Pb2SnTiO6 (P4/mmm), at 6 GPa by PBE → hole mass (harmonic mean over directions) 0.451 m_e
Si$_{2}$GeO$_{6}$ (C2), +2.25% biaxial strain parallel to (001) by revPBE+D3(BJ) (remark: doubtful) → hole mass (harmonic mean over directions) 3.153 m_e
InAl$_{2}$F$_{9}$ (P4/mmm) by PBEsol → hole mass (harmonic mean over directions) 2.833 m_e
MgMnOS (Cm) by PBE (remark: doubtful) → hole mass (harmonic mean over directions) 1.051 m_e
Al$_{6}$PAs$_{2}$Sb$_{3}$ (Pm) by PBE → hole mass (harmonic mean over directions) 0.229 m_e
Li$_{2}$MnF$_{4}$ (Cmmm) by PBEsol (remark: doubtful) → hole mass (harmonic mean over directions) 5.234 m_e
LiCuS (F$\bar{4}$3m) by PBEsol+D3(BJ) → hole mass (harmonic mean over directions) 0.443 m_e, shear modulus (Hill average) 47.46 GPa, Young's modulus (Hill average) 119.7 GPa, elastic constant C11 137.6 GPa, elastic constant C12 56.65 GPa
Sc2InN3 (P-3m1), +1% uniaxial strain along [0001] by r2SCAN+D3(BJ) → hole mass (harmonic mean over directions) 0.420 m_e
Ca$_{3}$BPO$_{3}$ (P6$_{3}$/mmc) by PBEsol (remark: doubtful) → hole mass (harmonic mean over directions) 1.359 m_e
CsKTeCl6 (F-43m) by WC → hole mass (harmonic mean over directions) 2.396 m_e
Cs$_{2}$MnSnTe$_{4}$ (Fddd), ε_[010] = +2.4%, uniaxial by BLYP → hole mass (harmonic mean over directions) 0.314 m_e, largest spin moment on one atom 4.566 μB, energy relative to the unstrained cell 0.927 meV/atom, uniaxial stress, positive in tension 0.259 GPa
wurtzite MgO (P63mc) by LDA → hole mass (harmonic mean over directions) 0.974 m_e